Calculated properties

According to DFT (r2SCAN), MgHfCoGa (F-43m, #216) (remark: doubtful: a missing or small moment may come from starting with too little spin, or none) has a lowest optical phonon at the zone centre (negative if imaginary) of 113.8 cm⁻¹. According to mTASK, Fr2CuAgO4 (Amm2, #38) (remark: doubtful) has a hole mass (harmonic mean over directions) of 2.318 m_e. According to MACE-MPA-0 (machine-learned potential), NiSi2 (nickel disilicide) (Fm-3m, #225) (+3.6% (111) biaxial strain, out-of-plane dimension fixed) has a lowest optical phonon at the zone centre (negative if imaginary) of 223.4 cm⁻¹. According to r2SCAN+SOC, BaSrAg2Zn2 (P-3m1, #164) has a volume of 27 Å³/atom.